Q: What does LAK on r2SCAN geometries give for a Zn atom (bonded to 4 O; to 5 O without the defect; 2.42 Å from the defect) at an O vacancy holding one H (charge -1; as H on metal; the missing O was bonded to 1 In, 1 Ga and 2 Zn; nearest metals Ga at 1.7 Å, Zn at 2.0 Å, Zn at 2.4 Å, In at 3.1 Å and Ga at 3.2 Å) in amorphous InGaZnO4 (remark: such values missed their lab check; a learned potential made the glass; it may ionize in a larger cell; metals trap two of the electrons, and in HSE06 such forms are almost never as stable as charge +1)?
A: The ⁶⁷Zn quadrupole coupling C_Q (eQV_zz/h) is 30.1 MHz.

Task: estimate the LAK on r2SCAN geometries result for a Zn atom (bonded to 4 O; 3.05 Å from the defect) at an O vacancy holding one H (charge -1; as H on metal; the missing O was bonded to 3 Ga; nearest metals In at 1.6 Å, Zn at 1.7 Å, In at 2.6 Å, Ga at 2.7 Å and Zn at 3.9 Å) in amorphous indium gallium zinc oxide with an atomic ratio of In:Ga:Zn = 1:2:1 (remark: such values missed their lab check; a learned potential made the glass; metals trap two of the electrons, and in HSE06 such forms are almost never as stable as charge +1).
Answer: ⁶⁷Zn quadrupole coupling C_Q (eQV_zz/h) 28.8 MHz

Task: estimate the DFT (r2SCAN) result for a Zn atom (bonded to 4 O; 3.35 Å from the defect) at interstitial H (charge -1; as H on metal; nearest metals Ga at 1.5 Å, Zn at 2.6 Å, Ga at 3.0 Å, Ga at 3.0 Å and Ga at 3.1 Å) in amorphous indium gallium zinc oxide with an atomic ratio of In:Ga:Zn = 1:3:2 (remark: such values missed their lab check; a learned potential made the glass; usually not the lowest form at this charge).
Answer: ⁶⁷Zn quadrupole coupling C_Q (eQV_zz/h) 21.4 MHz and quadrupole asymmetry parameter η 0.79

Task: estimate the DFT (r2SCAN) result for a Zn atom (bonded to 5 O at 1.94 to 2.43 Å) in amorphous indium gallium zinc oxide with an atomic ratio of In:Ga:Zn = 1:1:2 (non-defective cell, melt-quench realization 3) (remark: such values missed their lab check; a learned potential made the glass).
Answer: ⁶⁷Zn quadrupole coupling C_Q (eQV_zz/h) -26.0 MHz and quadrupole asymmetry parameter η 0.73

Task: estimate the HSE06 on r2SCAN geometries result for a Zn atom (bonded to 4 O; to 5 O without the defect; 2.21 Å from the defect) at an O vacancy holding two H (charge 0; as two H on metals; the missing O was bonded to 1 In, 1 Ga and 2 Zn; nearest metals In at 1.9 Å, Ga at 2.0 Å, Zn at 2.1 Å, Zn at 2.2 Å and Zn at 3.6 Å) in amorphous indium gallium zinc oxide with an atomic ratio of In:Ga:Zn = 2:1:1 (remark: such values missed their lab check; a learned potential made the glass).
Answer: ⁶⁷Zn quadrupole coupling C_Q (eQV_zz/h) -23.0 MHz

Task: estimate the HSE06 on r2SCAN geometries result for a Zn atom (bonded to 4 O; 3.66 Å from the defect) at an O vacancy (charge 0; the missing O was bonded to 3 In and 1 Ga; nearest metals In at 2.0 Å, In at 2.1 Å, In at 2.3 Å, Ga at 2.6 Å and In at 3.5 Å) in amorphous indium gallium zinc oxide with an atomic ratio of In:Ga:Zn = 5:1:3 (remark: such values missed their lab check; a learned potential made the glass; it may ionize in a larger cell).
Answer: ⁶⁷Zn quadrupole coupling C_Q (eQV_zz/h) -22.8 MHz

Q: What does DFT (r2SCAN) give for a Zn atom (bonded to 4 O; 3.63 Å from the defect) at interstitial H (charge -1; as H on metal; nearest metals Zn at 1.7 Å, In at 2.0 Å, Zn at 2.4 Å, Ga at 3.2 Å and In at 3.2 Å) in amorphous indium gallium zinc oxide with an atomic ratio of In:Ga:Zn = 4:2:3 (remark: such values missed their lab check; a learned potential made the glass; usually not the lowest form at this charge)?
A: The ⁶⁷Zn quadrupole coupling C_Q (eQV_zz/h) is 21.2 MHz and the quadrupole asymmetry parameter η is 0.75.

Q: What does LAK on r2SCAN geometries give for a Zn atom (bonded to 4 O; 3.68 Å from the defect) at an O vacancy (charge 0; the missing O was bonded to 1 In and 4 Zn; nearest metals Zn at 1.7 Å, Zn at 1.7 Å, In at 2.3 Å, Zn at 2.3 Å and Zn at 2.4 Å) in amorphous In-Zn oxide (In:Zn = 1:5) (remark: such values missed their lab check; a learned potential made the glass; it may ionize in a larger cell)?
A: The ⁶⁷Zn quadrupole coupling C_Q (eQV_zz/h) is -19.8 MHz.

Q: What does HSE06 on r2SCAN geometries give for a Zn atom (bonded to 4 O; 3.56 Å from the defect) at an O vacancy holding two H (charge +2; as one H on metal and a hydroxyl; the missing O was bonded to 1 In, 1 Ga and 1 Zn; nearest metals Ga at 2.1 Å, Zn at 2.5 Å, In at 2.7 Å, Zn at 3.3 Å and Ga at 3.5 Å) in amorphous indium gallium zinc oxide with an atomic ratio of In:Ga:Zn = 1:3:6 (remark: such values missed their lab check; a learned potential made the glass)?
A: The ⁶⁷Zn quadrupole coupling C_Q (eQV_zz/h) is 22.3 MHz.

Q: What does LAK on r2SCAN geometries give for a Zn atom (bonded to 4 O; 2.25 Å from the defect) at interstitial H (charge +1; as a hydroxyl; nearest metals Zn at 2.3 Å, Zn at 2.4 Å, Zn at 2.4 Å, Zn at 2.6 Å and Zn at 2.6 Å) in indium zinc oxide (amorphous, 1 In per 3 Zn) (remark: such values missed their lab check; a learned potential made the glass; the sign means little, as η is near 1)?
A: The ⁶⁷Zn quadrupole coupling C_Q (eQV_zz/h) is 18.8 MHz.

Task: estimate the HSE06 on r2SCAN geometries result for a Zn atom (bonded to 5 O; 3.16 Å from the defect) at an O vacancy holding two H (charge +2; as one H on metal and a hydroxyl; the missing O was bonded to 2 In and 2 Zn; nearest metals Zn at 1.9 Å, In at 2.0 Å, In at 2.3 Å, Zn at 3.0 Å and Zn at 3.5 Å) in amorphous In-Zn oxide (In:Zn = 1:2) (remark: such values missed their lab check; a learned potential made the glass).
Answer: ⁶⁷Zn quadrupole coupling C_Q (eQV_zz/h) -15.3 MHz

Task: estimate the LAK on r2SCAN geometries result for a Zn atom (neighbours O at 1.93, 2.00 and 2.04 Å; H at 1.67 Å; nearest metal Zn at 2.66 Å; 1.67 Å from the defect) at an O vacancy holding one H (charge +1; as H on metal; the missing O was bonded to 2 In and 2 Zn; nearest metals Zn at 1.9 Å, In at 2.1 Å, In at 2.9 Å, Zn at 3.1 Å and Ga at 3.1 Å) in amorphous indium gallium zinc oxide with an atomic ratio of In:Ga:Zn = 3:1:2 (remark: such values missed their lab check; a learned potential made the glass).
Answer: ⁶⁷Zn quadrupole coupling C_Q (eQV_zz/h) 18.9 MHz and quadrupole asymmetry parameter η 0.69

Q: What does LAK on r2SCAN geometries give for a Zn atom (bonded to 4 O at 1.94 to 2.15 Å) in amorphous In-Ga-Zn oxide (In:Ga:Zn = 1:1:4) (defect-free, quenched sample 4) (remark: such values missed their lab check; a learned potential made the glass; the sign means little, as η is near 1)?
A: The ⁶⁷Zn quadrupole coupling C_Q (eQV_zz/h) is -23.3 MHz.

Q: What does HSE06 on r2SCAN geometries give for a Zn atom (bonded to 4 O at 1.88 to 2.07 Å) in amorphous indium gallium zinc oxide with an atomic ratio of In:Ga:Zn = 5:1:6 (non-defective cell, melt-quench realization 4) (remark: such values missed their lab check; a learned potential made the glass)?
A: The ⁶⁷Zn quadrupole coupling C_Q (eQV_zz/h) is -27.5 MHz.

Task: estimate the HSE06 on r2SCAN geometries result for a Zn atom (bonded to 4 O at 1.90 to 2.15 Å) in gallium zinc oxide (amorphous, 1 Ga per 2 Zn) (non-defective cell, melt-quench realization 2) (remark: such values missed their lab check; a learned potential made the glass).
Answer: ⁶⁷Zn quadrupole coupling C_Q (eQV_zz/h) 28.0 MHz

Task: estimate the HSE06 on r2SCAN geometries result for a Zn atom (bonded to 4 O; 3.38 Å from the defect) at interstitial H (charge -1; as H on metal; nearest metals In at 1.7 Å, In at 2.2 Å, Zn at 2.3 Å, Zn at 3.4 Å and In at 3.5 Å) in amorphous indium gallium zinc oxide with an atomic ratio of In:Ga:Zn = 10:1:1 (remark: such values missed their lab check; a learned potential made the glass; usually not the lowest form at this charge; includes a lasting rearrangement of the glass; the sign means little, as η is near 1).
Answer: ⁶⁷Zn quadrupole coupling C_Q (eQV_zz/h) 21.3 MHz

Task: estimate the HSE06 on r2SCAN geometries result for a Zn atom (bonded to 4 O; to 3 O without the defect; 2.93 Å from the defect) at an O vacancy (charge +2; the missing O was bonded to 2 In, 1 Ga and 1 Zn; nearest metals In at 2.2 Å, Ga at 2.3 Å, In at 2.3 Å, Zn at 2.9 Å and Zn at 3.4 Å) in amorphous indium gallium zinc oxide with an atomic ratio of In:Ga:Zn = 2:1:3 (remark: such values missed their lab check; a learned potential made the glass; includes a lasting rearrangement of the glass).
Answer: ⁶⁷Zn quadrupole coupling C_Q (eQV_zz/h) -29.7 MHz

Task: estimate the DFT (r2SCAN) result for a Zn atom (bonded to 4 O; 3.79 Å from the defect) at an O vacancy (charge 0; the missing O was bonded to 1 Ga and 2 Zn; nearest metals Ga at 1.6 Å, Zn at 1.6 Å, Zn at 1.7 Å, Zn at 3.2 Å and Ga at 3.3 Å) in gallium zinc oxide (amorphous, 1 Ga per 5 Zn) (remark: such values missed their lab check; a learned potential made the glass).
Answer: ⁶⁷Zn quadrupole coupling C_Q (eQV_zz/h) -6.1 MHz and quadrupole asymmetry parameter η 0.63

Q: What does DFT (r2SCAN) give for a Zn atom (bonded to 5 O; 2.50 Å from the defect) at interstitial H (charge -1; as a hydroxyl; nearest metals Zn at 2.3 Å, Zn at 2.5 Å, In at 2.7 Å, In at 2.9 Å and In at 2.9 Å) in indium zinc oxide (amorphous, 2 In per 1 Zn) (remark: such values missed their lab check; a learned potential made the glass; it may ionize in a larger cell; metals trap two of the electrons, and in HSE06 such forms are almost never as stable as charge +1; includes a lasting rearrangement of the glass)?
A: The ⁶⁷Zn quadrupole coupling C_Q (eQV_zz/h) is 15.4 MHz and the quadrupole asymmetry parameter η is 0.43.

Task: estimate the DFT (r2SCAN) result for a Zn atom (bonded to 4 O at 1.96 to 2.01 Å) in indium zinc oxide (amorphous, 5 In per 1 Zn) (non-defective cell, melt-quench realization 1) (remark: such values missed their lab check; a learned potential made the glass).
Answer: ⁶⁷Zn quadrupole coupling C_Q (eQV_zz/h) -14.2 MHz and quadrupole asymmetry parameter η 0.63

Q: What does LAK on r2SCAN geometries give for a Zn atom (bonded to 4 O at 1.99 to 2.05 Å) in indium zinc oxide (amorphous, 1 In per 1 Zn) (non-defective cell, melt-quench realization 3) (remark: such values missed their lab check; a learned potential made the glass; the sign means little, as η is near 1)?
A: The ⁶⁷Zn quadrupole coupling C_Q (eQV_zz/h) is 21.5 MHz.

Q: What does LAK on r2SCAN geometries give for a Zn atom (bonded to 4 O; 2.85 Å from the defect) at interstitial H (charge -1; as H on metal; nearest metals In at 1.8 Å, Ga at 1.8 Å, Zn at 2.8 Å, Ga at 3.0 Å and In at 3.1 Å) in amorphous indium gallium zinc oxide with an atomic ratio of In:Ga:Zn = 2:3:1 (remark: such values missed their lab check; a learned potential made the glass; usually not the lowest form at this charge)?
A: The ⁶⁷Zn quadrupole coupling C_Q (eQV_zz/h) is -27.4 MHz.